First-principles data

NaFeSe₂O₈ (space group C2/m), point defect H_O (site 3 of 3), 1 in 24; DFT (PBEsol); net spin magnetisation per cell 14 μ_B; largest local magnetic moment (spin contribution) 3.752 μ_B
VRh₂, (100)-oriented film, about 10 Å thick; AM05; electronic DOS in a window of about ±0.2 eV centered on the Fermi energy 1.042 states/eV per atom